Se4Y2Zn spinel(111) surface | DFT-r2SCAN | surface energy per unit area: 0.61 J/m^2
C4Sc5Ta (Cm, no. 8) | r2SCAN+rVV10 | D_calc: 5.02 g/cm^3 | cohesion energy: 6.45 eV/atom | density of states at the Fermi level: 0.396 per eV per atom
HgRb2S4Sn (C2, no. 5) | DFT-HSE06 | calculated bandgap: 2.85 eV
GeSe4Zn2(100) surface (I-42m, no. 121) | DFT-r2SCAN | surface energy per unit area: 0.38 J/m^2
Ge10Y11(101) surface (I4/mmm, no. 139) | DFT-r2SCAN (remark: on the YGe side of (101), next to Ge and Y) | E_ads(dissociated H2, adjacent fragments, r2SCAN): -1.10 eV
Rh4Sn4Sr3 (I-43m, no. 217) | DFT-r2SCAN | formation energy from the elements: -0.70 eV/atom
LaRhIn5 (P4/mmm), (001) surface | RPBE | DFT-RPBE adsorption energy E_ad of molecularly adsorbed N2: -0.20 eV
perovskite-type BRh3Tm | DFT-r2SCAN | D_calc: 11.39 g/cm^3 | decomposition energy ΔE_d (compound minus competing phases): -52 meV atom⁻¹ | density of states at the Fermi level: 0.62 per eV per atom
KO5TaTi(001) surface (Pnma, no. 62) | DFT-r2SCAN | surface energy per unit area: 0.33 J/m^2
ordered LiTa0.25Nb0.75O3 (R3, no. 146), Ta-site Sn | r2SCAN, against HSE06's band edges | depth of the donor charge transition level from the CBM: 4.14 eV | acceptor transition level relative to the valence band maximum: 1.18 eV | depth of the deepest CTL from the closest band edge: 1.18 eV | defect-related photoluminescence (PL) peak energy: 2.56 eV | classical barrier for nonradiative carrier capture: 1.27 eV
ZrIn3 (I4/mmm) | r2SCAN+rVV10 | mean atomic volume: 22.1 Å³/atom
Cu4HfTe4 (P-43m, no. 215) | DFT-HSE06 | calculated smallest direct gap: 2.31 eV | calculated band gap with SOC: 2.06 eV
TlBiTe2 (R-3m), (0001) surface | HSE06, as a correction to r2SCAN+rVV10 | HSE06 ionization potential: 3.90 eV | HSE06 electron affinity of the most stable surface: 3.38 eV
Mo2NbRe (F-43m, no. 216) | DFT-r2SCAN | shear modulus: 135 GPa | Young's modulus (Y): 348 GPa
GaPd2 (Pnma, no. 62) | DFT-r2SCAN | D_calc: 10.70 g/cm^3 | decomposition energy ΔE_d (compound minus competing phases): -35 meV atom⁻¹ | cohesion energy: 4.32 eV/atom | density of states at the Fermi level: 0.40 per eV per atom
MoTa2(102) surface (I4/mmm, no. 139) | DFT-r2SCAN | surface energy per unit area: 2.95 J/m^2
BeSe2Zn (Pna2_1, no. 33) | r2SCAN+rVV10 | D_calc: 4.91 g/cm^3 | decomposition energy ΔE_d (compound minus competing phases): 11 meV atom⁻¹ | cohesion energy: 3.61 eV/atom
AuCsTe (Pmma, no. 51), neutral vacant Au site, Au-rich regime | r2SCAN+rVV10 | formation enthalpy: 0.89 eV
MgN2Ti (R32, no. 155) | DFT-r2SCAN | magnetic moment: 0.00 Bohr magnetons per atom
NaMoO3 (P21/c) | r2SCAN+U | bulk modulus B: 133 GPa
Al2CoFe4 (R-3m, no. 166) | DFT-r2SCAN | mean formation energy of a set of vacancies: 1.20 eV
Al8Cu4Tm (I4/mmm, no. 139) | DFT-r2SCAN (remark: 4f moments left out) | magnetic moment: 0.00 Bohr magnetons per atom
SeTa (R-3m, no. 166) | r2SCAN+D4 | D_calc: 10.13 g/cm^3 | decomposition energy ΔE_d (compound minus competing phases): 61 meV atom⁻¹ | density of states at the Fermi level: 0.34 per eV per atom
Al4Fe3Mn(104) surface (P4/mmm, no. 123) | DFT-r2SCAN | surface energy per unit area: 1.60 J/m^2